Simulation summary

monoclinic (P21/c) ZrO2 with Ge on 6.25% of the cation sites, clamped to the polar phase's (111) plane at 0% biaxial strain, in its own lowest orientation, one quasi-random Zr30Ge2O64 cell; r2SCAN+rVV10 (remark: the monoclinic phase is strongly distorted); volume per cation 35.25 Å^3; σin-plane, mean (+ tensile, − compressive) 3.5 GPa
zincblende Ga₀.₇₅Sc₀.₂₅N with 2.08% Gd cation substitution, fully relaxed, single Ga₃₅Sc₁₂GdN₄₈ SQS; r2SCAN+rVV10; volume per cation 24.34 Å^3
AlN (wurtzite), Be content 12.5% and Ge content 12.5% of cation sites, fully relaxed, single Al₃₆Be₆Ge₆N₄₈ SQS; r2SCAN+rVV10; volume per cation 20.26 Å^3; axial ratio c/a 1.607; average internal parameter u 0.3808
polar o-ZrO₂ co-doped with cation-site Ga (12.5%) and anion-site F (6.25%), fully relaxed, single Zr₂₈Ga₄O₆₀F₄ SQS; r2SCAN+rVV10; volume per cation 33.83 Å^3; average anion off-centering along the polar direction, relative to the fluorite sites 0.214 Å
tetragonal (P42/nmc) ZrO2 with Ti on 12.5% of the cation sites, clamped to the polar phase's (111) plane at +2% biaxial strain, in its own lowest orientation, one quasi-random Zr28Ti4O64 cell; r2SCAN+rVV10 (remark: the tetragonal cell is distorted, and is tetragonal only on average); volume per cation 33.97 Å^3; σin-plane, mean (+ tensile, − compressive) 1.8 GPa
polar Pca2₁ Hf₀.₅Zr₀.₅O₂ with cation-site fractions of 3.12% Al and 3.12% Ta, stress-free, single Hf₁₅Zr₁₅AlTaO₆₄ special quasirandom structure, collective polarization reversal through the nonpolar tetragonal intermediate; r2SCAN+rVV10; average volume per cation in the transition-state structure 33.47 Å^3; calculated VBM–CBM gap (at the transition state) 4.42 eV
w-Ga₀.₇₅Sc₀.₂₅N:La with La at 8.33% of cation sites, cell relaxed to zero stress, single Ga₃₂Sc₁₂La₄N₄₈ SQS, lowest-energy polarization inversion path found with no imposed uniformity, 48 f.u.; r2SCAN+rVV10; average volume per cation in the transition-state structure 25.83 Å^3; saddle-point c/a ratio 1.573; calculated VBM–CBM gap (at the transition state) 1.95 eV
non-polar orthorhombic (Pbcn) HfO2 with In on 12.5% of the cation sites and compensating vacancies on 3.12% of the O sites, stress-free, one quasi-random Hf28In4O62 cell; r2SCAN+rVV10; volume per cation 36.52 Å^3